HSE06+D3 predicts that CCl₃F₃Si (space group C2/m, #12) (at 6 GPa) (remark: without LO-TO splitting) has a highest Γ-point phonon frequency of 1254 cm⁻¹.

r²SCAN gives Al₂Ir (space group Fm3̄m, #225) (+2% uniaxial strain along [111], other dimensions held) a nearest-neighbor distance averaged over all atoms of 2.545 angstrom, a distance from aluminum to the closest atom in its first coordination shell of 2.545 angstrom and a first-shell Al bond distance (max.) of 2.566 angstrom.